Computed values

When MgAl2SnS5 in P-3m1 is calculated with r2SCAN+rVV10, the enthalpy of formation is -1.15 eV/atom.
When Be3Al5B4 in P-43m is calculated with r2SCAN meta-GGA, the enthalpy of formation is 0.03 eV/atom.
When CoAl5(BO3)6 in P-1 is calculated with r2SCAN meta-GGA, the enthalpy of formation is -2.78 eV/atom.
We ran r2SCAN+rVV10 on ordered W0.5Mo0.5SeS in Pmc21 and found that its enthalpy of formation is -0.81 eV/atom.
We ran r2SCAN+rVV10 on RuI3 in Pmmn and found that its enthalpy of formation is -0.14 eV/atom. Measurements on RuI3 (phase not stated) find a formation enthalpy of -0.17 eV/atom (298 K).
We ran r2SCAN meta-GGA on PbBi4Ta2O11Te in P21 and found that its enthalpy of formation is -1.90 eV/atom.
We ran r2SCAN+rVV10 on LiSnBi3 in R-3m and found that its enthalpy of formation is -0.11 eV/atom.
When KTaWSi4N8 in Pmc21 is calculated with r2SCAN meta-GGA, the enthalpy of formation is -1.15 eV/atom.
When Y2ScIrS6 in P21/c is calculated with r2SCAN meta-GGA, the enthalpy of formation is -1.81 eV/atom.
We ran PBE0 on Sc4Ga2O9 in Cmc21 and found that its enthalpy of formation is -3.12 eV/atom.
When BaSiI in I41/a is calculated with r2SCAN meta-GGA, the enthalpy of formation is -1.22 eV/atom.
We ran r2SCAN+rVV10 on RbCd7Tl3In3Sb13 in R3m and found that its enthalpy of formation is -0.12 eV/atom.
We ran r2SCAN meta-GGA on Ti2CO in R-3m and found that its enthalpy of formation is -1.96 eV/atom.
We ran r2SCAN+rVV10 on HgIn2S3I2 in C2 and found that its enthalpy of formation is -0.54 eV/atom.
We ran r2SCAN meta-GGA on Bi6Mo2TeO18 in P1 and found that its enthalpy of formation is -1.57 eV/atom.
We ran r2SCAN meta-GGA on YHf2Cu2 in I4/mmm and found that its enthalpy of formation is -0.15 eV/atom.
We ran r2SCAN meta-GGA on PbTaS3 in Pnma and found that its enthalpy of formation is -0.92 eV/atom.
When CsCdP7 in R3 is calculated with r2SCANh, the enthalpy of formation is -0.24 eV/atom.
When Pd5SbTe4 in R-3m is calculated with r2SCAN meta-GGA, the enthalpy of formation is -0.32 eV/atom.
We ran HSE06 hybrid DFT on CdGe2Se in Pmm2 and found that its enthalpy of formation is -0.27 eV/atom.
When Ag2ZnSnS4 in Pc is calculated with r2SCAN meta-GGA, the enthalpy of formation is -0.50 eV/atom.
We ran r2SCAN meta-GGA on V2ReMn in Fm-3m and found that its enthalpy of formation is -0.31 eV/atom.
We ran r2SCAN+rVV10 on CuAlGeSiN4 in Pc and found that its enthalpy of formation is -0.81 eV/atom.
We ran r2SCAN meta-GGA on Fe2CoPt in Fm-3m and found that its enthalpy of formation is -0.17 eV/atom.